Calculated properties

Task: estimate the GGA-PBEsol result for tantalum pentoxide (C2/m, monoclinic).
Answer: compression modulus 67 GPa

Task: estimate the r2SCAN+rVV10 result for the (110) surface of Hg2SSe (I-42d) (12.7 Å film).
Answer: surface energy 0.32 J m⁻²

Task: estimate the BEEF-vdW result for a FeMnBaP$_{2}$(100) slab (I$\bar{4}$m2, tetragonal) (7.6 Å film).
Answer: N(E) within ~0.2 eV of E$_{F}$ 0.658 states/eV per atom, DOS spin polarization near E$_{F}$ -31.05 % and maximum local spin moment 2.972 μ_B

Q: What does r²SCAN give for ordered Ge$_{1.5}$Si$_{3.5}$C (P3m1, trigonal)?
A: The cell length a is 3.634 Å and the lattice parameter c is 18.20 Å.

Q: What does optPBE-vdW give for indium replacing vanadium (site 1 of 3) in V$_{3}$HfO$_{8}$ (Pmmm, orthorhombic) (1 in 9)?
A: The N(E) within ~0.4 eV of E$_{F}$ is 0.486 states/eV per atom, the DOS spin polarization near E$_{F}$ is 93.72 %, the cell spin magnetic moment is 7 μ_B and the maximum local spin moment is 1.113 μ_B.

Task: estimate the r²SCAN result for aluminum replacing arsenic in PtLaAs (P6$_{3}$/mmc, hexagonal) (1 in 12).
Answer: ΔE$_{sub}$ 1.29 eV

Task: estimate the r²SCAN result for Ga$_{2}$V$_{6}$CN (C2/m, monoclinic).
Answer: N(E) within ~0.4 eV of E$_{F}$ 0.682 states/eV per atom and enthalpy of mixing ΔH$_{mix}$ from the Cmcm end members V$_{3}$GaC and V$_{3}$GaN -2.133 meV/atom

Q: What does GGA-PBEsol give for zinc replacing germanium (6-fold site) in Mg$_{4}$Ca$_{3}$Ge$_{4}$ (C2/m, monoclinic) (1 in 12)?
A: The ΔE$_{sub}$ is 1.17 eV.

Task: estimate the GGA-PBEsol result for Y2BiCu3O6 (C2/m) (remark: doubtful).
Answer: hole eff. mass (directional harmonic avg.) 1.775 m_0

Q: What does rVV10 give for Zr$_{3}$S$_{5}$Te (P31m, trigonal)?
A: The compression modulus is 33 GPa.

Q: What does r²SCAN give for CdNaSbS$_{3}$ (C2/c, monoclinic)?
A: The computed min. direct gap is 2.227 eV.

Q: What does r2SCAN+D4 give for sulfur replacing oxygen (site 3 of 4) in CuRb$_{4}$Si$_{2}$O$_{7}$ (P$\bar{1}$, triclinic) (1 in 14)?
A: The ΔE$_{sub}$ is 2.54 eV.

Q: What does r2SCAN+D3(BJ)-ATM+SOC give for AgLuTe$_{2}$ (P$\bar{4}$2$_{1}$m, tetragonal) (remark: doubtful: it includes the strain energy of another functional's geometry)?
A: The formation energy from the elements is -0.99 eV/atom.

Task: estimate the GGA-PBEsol result for a Hg$_{2}$SiTe$_{4}$(101) slab (I$\bar{4}$2m, tetragonal) (5.6 Å film).
Answer: ionization potential (IP) 5.24 eV

Q: What does HISS give for CdHf$_{5}$Si$_{4}$ (P1, triclinic) (close pair) (remark: doubtful: it includes the strain energy of another functional's geometry)?
A: The binding energy E$_{b}$ of the defect pair (negative for attraction) is 1.477 eV.

Q: What does WC give for a PdPtZrSc(110) slab (F$\bar{4}$3m, cubic) (9.3 Å film) (remark: doubtful: it includes the strain energy of another functional's geometry)?
A: The surface energy is 1.42 J m⁻².

Q: What does r²SCAN give for aluminum replacing germanium in ZrYGe (I4/mmm, tetragonal) (1 in 10)?
A: The ΔE$_{sub}$ is 1.51 eV.

Q: What does r2SCAN+SOC give for a rutile-type tungsten dioxide(101) slab (7.1 Å film)?
A: The N(E) within ~0.2 eV of E$_{F}$ is 0.281 states/eV per atom.

Q: What does HISS give for the (110) surface of Y5CuGa4 (P4/mmm) (7.4 Å film)?
A: The computed band gap is 0.00 eV.

Q: What does HSE give for a BiMnO$_{4}$(110) slab (I4$_{1}$/amd, tetragonal) (5.1 Å film)?
A: The computed band gap is 1.63 eV.

Task: estimate the r²SCAN result for Ga substituting for Nb in 2H-NbSe2 (P63/mmc) (1 in 8).
Answer: N(E) within ~0.4 eV of E$_{F}$ 0.451 states/eV per atom

Task: estimate the RS-DDH result for arsenic replacing nitrogen (5-fold site) in ZnMg$_{2}$BN$_{3}$ (P6$_{3}$/mmc, hexagonal) (4.17% As).
Answer: computed largest E$_{g}$ near the Fermi energy 1.709 eV and computed HOMO-LUMO gap 1.709 eV

Task: estimate the PET-OMat-S (machine-learned potential) result for an AlCuIrZr(110) slab (F$\bar{4}$3m, cubic) (6.6 Å film).
Answer: surface energy 1.49 J m⁻²

Q: What does GGA-PBEsol give for sulfur replacing selenium (site 2 of 4) in KAsSe$_{2}$ (Cc, monoclinic) (1 in 16)?
A: The cell length a is 7.717 Å, the unit-cell edge length b is 10.65 Å, the lattice parameter c is 12.54 Å, the mean dopant-site bond length (CN = 2) is 2.312 Å and the volumetric strain based on volume per atom is -0.050 %.